Simulation summary

| crystal | space group | system | theory | result | experimental value |
|---|---|---|---|---|---|
| silicon carbide (SiC) | P4_2/mnm, No. 136 | [100] axis strained uniaxially by -2% | r2SCAN | lattice parameter c 3.082 Å; D_calc 3.135 g/cm^3; average nearest-neighbor distance 1.854 Å; d_min(C–first shell) 1.854 Å; longest C bond length in the first coordination shell 1.902 Å; mean strain normal to the load axis 0.403 % | unstrained SiC (trigonal): density = 3.217 g/cm³ (293 K) |
| In3B3As4Sb2 | P3m1, No. 156 | - | PBEsol | Debye temperature from elastic constants 240.3 K | - |